Within r2SCAN meta-GGA, FeNi5Rh4 (C2/m) is found to have a Fe 3d projected DOS at the Fermi level (states/eV per Fe atom) of 0.39, a Ni 3d projected DOS at the Fermi level (states/eV per Ni atom) of 0.85 and a Rh 4d projected DOS at the Fermi level (states/eV per Rh atom) of 0.81.
Within r2SCAN meta-GGA, Au1 Mg1 Zn4 (Cmcm) is found to have an Au 5d projected DOS at the Fermi level (states/eV per Au atom) of 0.047 and a Zn 3d projected DOS at the Fermi level (states/eV per Zn atom) of 0.006.
Au1 Ba2 Pd1 (P4/mmm) was studied in r2SCAN meta-GGA, where its Ba 5d projected DOS at the Fermi level (states/eV per Ba atom) equals 0.69, its Pd 4d projected DOS at the Fermi level (states/eV per Pd atom) equals 0.095 and its Au 5d projected DOS at the Fermi level (states/eV per Au atom) equals 0.027.
RuSi (P21/c) was studied in r2SCAN meta-GGA, where its Ru 4d projected DOS at the Fermi level (states/eV per Ru atom) equals 0.68 and its Si 3p projected DOS at the Fermi level (states/eV per Si atom) equals 0.17.
Ir1 Ti1 Zr1 (Pnma) was studied in r2SCAN meta-GGA, where its Zr 4d projected DOS at the Fermi level (states/eV per Zr atom) equals 0.75, its Ti 3d projected DOS at the Fermi level (states/eV per Ti atom) equals 0.87 and its Ir 5d projected DOS at the Fermi level (states/eV per Ir atom) equals 0.19.
Mg2Pd3Ag (P-3m1) was studied in r2SCAN meta-GGA, where its Pd 4d projected DOS at the Fermi level (states/eV per Pd atom) equals 0.19 and its Ag 4d projected DOS at the Fermi level (states/eV per Ag atom) equals 0.033.
Ag1 Mg2 Rh2 Sc5 (P4/mbm) was studied in r2SCAN meta-GGA, where its Sc 3d projected DOS at the Fermi level (states/eV per Sc atom) equals 1.02, its Rh 4d projected DOS at the Fermi level (states/eV per Rh atom) equals 0.23 and its Ag 4d projected DOS at the Fermi level (states/eV per Ag atom) equals 0.058.
Within r2SCAN meta-GGA, Ba1 Pt1 Sn1 (C2/m) is found to have a Ba 5d projected DOS at the Fermi level (states/eV per Ba atom) of 0.38, a Pt 5d projected DOS at the Fermi level (states/eV per Pt atom) of 0.26, a Sn 5s projected DOS at the Fermi level (states/eV per Sn atom) of 0.051 and a Sn 5p projected DOS at the Fermi level (states/eV per Sn atom) of 0.45.